compound  symmetry  system  theory  remark  result
Cd3GeS3Te  Amm2  -1.5% biaxial strain in the (001) plane  GLLB-SC  -  harmonic average of the effective mass of holes over crystal directions 0.659 mₑ
In3Al4P4As3  R3m  -  r2SCAN  -  harmonic average of the effective mass of holes over crystal directions 0.265 mₑ
C7H7IN2O  P-1  -  vdW-DF3-opt2  doubtful  harmonic average of the effective mass of holes over crystal directions 2.779 mₑ
Na2AlH5  P4/mmm  biaxial ε∥ = +1.2%, (110) plane  LDA  -  harmonic average of the effective mass of holes over crystal directions 0.816 mₑ; optical transition energy (median) 6.587 eV; strain energy 0.370 meV atom⁻¹; mean in-plane stress (negative in compression) 0.677 GPa
Mg3TeSe2  Immm  biaxial ε∥ = +2%, (010) plane  r2SCAN  -  harmonic average of the effective mass of holes over crystal directions 0.550 mₑ; strain energy 6.395 meV atom⁻¹; mean in-plane stress (negative in compression) 2.198 GPa
CoPtF6  P-31c  -  r2SCAN  doubtful  harmonic average of the effective mass of holes over crystal directions 6.115 mₑ
Mg2SnS4  P-3m1  -  GLLB-SC  -  harmonic average of the effective mass of holes over crystal directions 0.783 mₑ
orthorhombic zinc germanium dinitride  Pna21  +2.25% strain applied along the [100] axis  mBJ  -  harmonic average of the effective mass of holes over crystal directions 0.776 mₑ